DFT results

SrMgAl (space group Pnma) | r2SCAN meta-GGA | interband ε2 (3 eV) 9.5 | interband ε2 (5 eV) 3.1
CaYRh2As2 (space group P-3m1) | r2SCAN meta-GGA | interband ε2 (0.5 eV) 30 | interband ε2 (0.75 eV) 15 | interband ε2 (1 eV) 26 | interband ε2 (1.25 eV) 15 | interband ε2 (1.5 eV) 9.0 | interband ε2 (2 eV) 7.7